Q: What does r2SCAN (Freysoldt) give for three-coordinated O vacancy next to the Al dopant in the polar phase of HfO<sub>2</sub> (Δμ(O) = −2 eV)?
A: The thermal ionization energy of the first trapped electron is 1.50 eV, the relaxation energy of the first added electron is 1.08 eV, the U value of the defect is 0.266 eV and the binding energy is 1.17 eV.